| crystal | case | theory | remark | Hf 4f7/2 core-level binding energy (CLBE, from the surface's pre-adsorption vacuum level, aligned to one measured peak) [eV] |
|---|---|---|---|---|
| HfO2(-111) (monoclinic, hydroxylated, 2.3 terminal OH nm⁻² + 2.3 bridging OH nm⁻²) | surface Hf atom (bonded to 6 O, and to Cl of the adsorbate; 1.6 Å below the adsorbate-free surface's top heavy atom; one of 2 alike) beside the adsorbed product of the step O-H* + TiCl4 → O-TiCl3* + HCl, coverage 0.76 per nm² | HSE06 ΔSCF on r2SCAN+rVV10 geometries | its lab check passed, but had no case like this; its calibration, in a metal, may not carry over; the product may have lower forms; less sure for a transition metal in a compound | 21.56 |